Simulation summary

Within DFT (r2SCAN), nickel on the aluminum site (Ni_Al) in NiAs-type aluminium arsenide (on 1 of 18 sublattice sites) is found to have a substitution energy of 0.83 eV.